Computed values

rev-vdW-DF2 gives the reaction SiH2I2* → SiH2I* + I* on Co/Si-terminated CoSi(100) precovered with 3.2 Me-amd per nm² (1.56 nm² cell, Me-amd: N,N'-dimethylacetamidinate) (remark: this method missed its lab check on clean surfaces' barriers; the layer has a lower arrangement that the search missed; the saddle has no imaginary mode on a rigid slab; any barrier to entering the layer is left out; the saddle is mainly another motion than the bond's breaking) a transition-state energy referenced to the vapour-phase reactant of -0.19 eV. ωB97X-D3(BJ) gives the gas-phase reaction ScBr2F + HF → ScBrF2 + HBr a length of the newly formed Sc–F bond in the first product of 1.83 angstrom, a first-product Mayer bond order for the newly created Sc–F bond of 0.93, a q_Sc (Hirshfeld, product 1) of 0.87 e, a new H–Br bond length in the second product of 1.42 angstrom and a MBO(H–Br) for the new bond in the second product of 0.99. r²SCAN predicts that one impact of a neutral 25 eV Xe atom on Mo(110), with half a layer of O in threefold hollows (2×1) (incident along the normal, on a line that passes 0.97 Å from Mo 0.1 Å below the top and 1.70 Å from Mo at the top, slab at 0 K, at the moment of the greatest force on the projectile) (remark: not checked against measurements; one trajectory, not a mean) has a potential energy relative to the slab at rest and the projectile at infinity of 11.19 eV. r2SCAN+rVV10 gives the etch step (*O)3SiF + H2O(g) → (*O)2SiF(OH) + *OH (H2O breaking the Si-O back bond; biaxially strained by -4%) on (101) surface of α-cristobalite SiO2 with a single-silanol density of 4.9 nm⁻² (in-plane cell area of 1.50 nm²) (remark: charges from the smooth valence density) a total Bader charge Q of the gas-derived atoms in the TS structure of -0.06 e and a total Bader charge of the gas-derived atoms in the adsorbed product state of -0.11 e. DD-PBE0 on r2SCAN geometries predicts that an Ir atom inserted into amorphous Al2SiO5 (averaged over the lowest-energy site in each cell) (remark: not checked against measurements; a learned potential made the glass) has an E(3+/2+) - E_VBM of 2.83 eV, an E(2+/+) - E_VBM of 3.45 eV, an E(+/0) - E_VBM of 4.44 eV and an E(0/−) - E_VBM of 5.32 eV. r2SCAN molecular dynamics gives one impact of a neutral 50 eV Ar atom on bare TiN(100) (incident along the normal, aimed at a point 0.1 Å from the highest atom, which is N, on a line that passes 0.10 Å from N at the top and 0.10 Å from Ti 2.2 Å below the top, slab at 0 K, depths below the host's highest atom, negative above it) (remark: one trajectory, not a mean) a net potential-energy increase ΔEp after 26.3 fs of 33.34 eV, a net potential-energy increase ΔEp after 48.5 fs of 32.25 eV, a net potential-energy increase ΔEp after 112.3 fs of 23.74 eV, a net potential-energy increase ΔEp after 143.1 fs of 21.00 eV, a net potential-energy increase ΔEp after 167.1 fs of 16.43 eV and a net potential-energy increase ΔEp after 191.2 fs of 19.51 eV. r2SCAN+rVV10 in VASP predicts that W/graphene (single adatom) at 1.5% biaxial tension (remark: this method missed its lab check on barriers; functionals disagree on its spin) has an Ea for hopping along the fast-diffusion direction of 0.013 eV. LAK on r2SCAN geometries gives an O atom (bonded to 1 In and 2 Ga; 2.67 Å from the defect) at an O vacancy holding two H (charge +2; as one H on metal and a hydroxyl; the missing O was bonded to 2 In and 1 Ga; nearest metals Ga at 1.9 Å, In at 2.3 Å, In at 2.4 Å, In at 3.4 Å and Ga at 3.5 Å) in a-In-Ga-O (cation ratio In:Ga = 1:2) (remark: such values missed their lab check; a learned potential made the glass; includes a lasting rearrangement of the glass) a ¹⁷O quadrupole coupling constant (C_Q) of 5.39 MHz.